First-principles data

CoAu5 (P4/mmm)
functional: DFT (PBEsol)
lowest optical phonon frequency at Γ (imaginary shown as negative): 40.06 cm^-1

Ir8Ni3 (C2/m), at 2.5 GPa
functional: DFT (PBEsol)
mean atomic volume: 13.1 A^3/atom